Computed values

Calculations on an O interstitial neighboring Si-site Sn in alpha-quartz SiO2 (charge +2, spin 1, about C1 symmetry, nucleus: O with 2 Si at 1.61 to 1.62 Å, 2.59 Å from the atom with the most spin) with r²SCAN on HSE06 geometries (remark: in a test radical the isotropic part was over 25% off the all-electron value) yield an a_iso(¹⁷O) of -1.23 MHz and an anisotropic ¹⁷O hyperfine coupling constant b (A∥ = a + 2b) of -1.72 MHz.
Calculations on Hf-site Ti in monoclinic HfO2 in #14 (charge -1, spin 1/2, about C1 symmetry, nucleus: O with 1 Ti at 2.03 Å and 2 Hf at 2.03 to 2.09 Å, 2.03 Å from the atom with the most spin) with r²SCAN on HSE06 geometries (remark: in a test radical the isotropic part was over 25% off the all-electron value) yield an a_iso(¹⁷O) of 2.50 MHz and an anisotropic ¹⁷O hyperfine coupling constant b (A∥ = a + 2b) of -1.87 MHz.